Computed values

[r²SCAN+rVV10] C5H9Cl5MoNO2 (P21), (001) surface, ending in Cl (out of HCl) over H (out of HCl) and C, from the bulk band edges: conduction band minimum below the vacuum level = 3.84 eV
[HSE06 hybrid DFT] silver copper aluminum sulfide (AgCuAl2S4) (I-42m), native S interstitial (S_i): (1+/0) charge transition level above the VBM = 0.31 eV, (1+/0) charge transition level below the CBM = 2.26 eV, (0/2-) charge transition level above the VBM = 1.99 eV, (0/2-) charge transition level below the CBM = 0.59 eV
[r2SCAN meta-GGA] 4H-BaRuO3 (P63/mmc), dilute C-on-O substitution (C_O): heat of solution ΔH_sol at the solubility limit = 3.31 eV, solute relaxation volume = 3.5 Å³ per solute atom
[r²SCAN with HSE06 band edges] Zn2GeSiP4 (I-4), Fe-on-Zn substitution (Fe_Zn), 2c (0, 0.5, 0.25): number of unpaired electrons (q = +1) = 5, number of unpaired electrons (q = 0) = 4, number of unpaired electrons (q = -1) = 3
[r2SCAN meta-GGA] Ca4GdO(BO3)3 (Cm), neutral B vacancy (V_B), Wyckoff position 2a at (0.73, 0, 0.37), B-rich limit: ΔEf = 9.49 eV
[r²SCAN with HSE06 band edges] barium gallium oxide (Ba2Ga6O11) (Pnnm), Ba vacancy (V_Ba), Wyckoff position 4g (0.03, 0.15, 0) (remark: further charges may be stable): number of unpaired electrons (q = -1) = 1, number of unpaired electrons (q = -2) = 0.00
[r²SCAN with HSE06 band edges] Mg2(BO3)F (Pnma), S-on-F substitution (S_F) (remark: further charges may be stable): full width at half maximum of the emission band at room temperature for electron capture at charge 0 = 0.80 eV
[r²SCAN with HSE06 band edges] ZnSb2O4 (P42/mbc), H in an interstitial position (H_i), at the defect's most favorable μ limit: defect formation energy at the valence band maximum (q = +1) = -1.06 eV, defect formation energy at the valence band maximum (q = -1) = 4.42 eV
[r2SCAN meta-GGA] Zr2Si0.25Ni0.75 (I4/mcm), random substitutional alloy: volume = 18.6 A^3/atom
[r²SCAN with HSE06 band edges] Li2GeO3 (Cmc21), N-on-O substitution (N_O), site at 0 0.37 0.86, multiplicity 4, Wyckoff letter a (remark: further charges may be stable): full width at half maximum of the emission band at room temperature for electron capture at charge 0 = 0.73 eV
[r2SCAN meta-GGA] potassium copper zirconium selenide (KCuZrSe3) (Cmcm), (011) surface plane, Cu termination above 2 Se: calculated band gap energy at the crystal face = 0.00 eV
[r2SCAN meta-GGA] Y4Fe3B6 (C2/m), (100) surface, ending in Fe over 2 B: vacuum work function = 3.60 eV
[r2SCAN meta-GGA] CuWO4 (P-1), (110) surface, ending in O over WO: displacement of surface oxygen atoms away from the middle of the slab = 0.47 angstrom
[r2SCAN meta-GGA] HfTiN2 (R-3m): DOS(EF) (with SOC) = 0.39 per eV per atom, spin-orbit-corrected cohesive energy E_coh = 6.95 eV/atom
[r²SCAN+U] Mn2Sc2O7 (Fd-3m), neutral Mn vacancy, Mn-rich: change in net magnetic moment = -3 Bohr magnetons
[r²SCAN+rVV10 with HSE06 band edges] yttrium scandium selenide (YScSe3) (C2/m), Sc vacancy (V_Sc), 2d position, fractional coordinates 0, 0.5, 0.5 (remark: further charges may be stable): number of unpaired electrons (q = +1) = 0.00, number of unpaired electrons (q = -2) = 1, number of unpaired electrons (q = -3) = 0.00
[r2SCAN meta-GGA] CePt (Cmcm), (110) surface, ending in Ce over Pt: vacuum work function = 2.26 eV
[r²SCAN+rVV10] CsSCN (Pnma), (010) surface plane, CsSCN termination above CsSCN, from the bulk band edges: valence band maximum below the vacuum level = 5.53 eV
[r²SCAN+rVV10 with HSE06 band edges] ZnAlSbTe (R3m), Sb vacancy (V_Sb) (remark: further charges may be stable): (1-/3-) charge transition level above the VBM = 1.34 eV, (1-/3-) charge transition level below the CBM = 0.71 eV
[r²SCAN with HSE06 band edges] cubic Mg2Sn, C-on-Sn substitution (C_Sn), at the defect's most favorable μ limit: defect formation energy at the valence band maximum (q = 0) = 2.46 eV
[r2SCAN meta-GGA] AgSc(SO4)2 (C2/m), (001) surface, ending in half a plane of Ag over O, from the bulk band edges: conduction band minimum below the vacuum level = 2.52 eV
[HSE06 hybrid DFT] Ba5Ta4O15 (P-3m1), (01-11) surface, ending in Ba over O, from the bulk band edges: conduction band minimum below the vacuum level = 1.00 eV
[r²SCAN with HSE06 band edges] α-Si3N4, H-on-N substitution (H_N), at (0, 0, 0.29) on Wyckoff site 2a, growth optimized to form this defect (remark: further charges may be stable): defect formation energy E^f for a mid-gap Fermi level = 3.81 eV
[r2SCAN meta-GGA] magnesium scandium sulfide (MgSc2S4) (Fd-3m), (100) surface plane, half a layer of Mg termination above 2 S, from the bulk band edges: conduction band minimum below the vacuum level = 3.99 eV